1. hafnia (space group P3_121): SCAN (remark: doubtful: it includes the strain energy of another functional's geometry) E − E_rutile 358.0 meV per atom